DFT results

BEEF-vdW run on Sr3Ca3Zn2 [Pmma, no. 51], (2+2) SL (remark: doubtful: it includes the strain energy of another functional's geometry) finished: E_f = -0.11 eV atom⁻¹
rVV10 run on 1T-HfTe2 [P-3m1] finished: C33 = 41.04 GPa, C44 = 14.15 GPa, Poisson's ratio (Voigt–Reuss–Hill average) = 0.226
DFT (r2SCAN) run on SrAg2Pd [Cmcm, no. 63] finished: E_f = -0.33 eV atom⁻¹
DFT-LDA run on InHSe [P-1] finished: calculated band-gap energy = 1.15 eV
DFT-LDA run on NiO2, sheet, two layers, turned 180°, O over Ni finished: calculated direct band gap = 1.323 eV
DFT (PBEsol) run on MgFePdPt [Pmmm, no. 47], (2+2) SL (remark: doubtful) finished: magnetocrystalline anisotropy energy E_MCA (positive favors an easy axis) = 0.087 meV per atom, K_MCA (> 0 for an easy axis) = 0.964 MJ/m³
DFT (r2SCAN) run on SnGeSe4 [I-4, no. 82], (1+1) SL finished: E_f = -0.35 eV atom⁻¹
vdW-DF2 run on CrP [P63/mmc] finished: DOS within ~0.4 eV of EF = 0.596 states/eV per atom
rSCAN run on Nb2C (niobium hemicarbide) [P-3m1, no. 164] finished: V/N = 14.0 A^3/atom
hybrid DFT (HSE06) run on hexagonal lanthanum sesquioxide [P-3m1, no. 164] finished: cell length a = 3.919 Å, c-axis length = 6.139 Å, ρ_calc = 6.626 g/cm^3, nearest-neighbor distance averaged over all atoms = 2.430 Å, average distance between La and its 7 nearest neighbours = 2.527 Å [experimental value: a = 3.938, c = 6.136 Å (hexagonal, precipitate in Ti alloy), density 6.51 g/cm³ (theoretical full density)]
DFT (PBEsol) run on ZrCuSiP [P4/nmm] finished: E_f = -0.82 eV atom⁻¹
vdW-DF-cx run on In2BPBi2 [I-4m2] finished: DOS within ~0.4 eV of EF = 0.234 states/eV per atom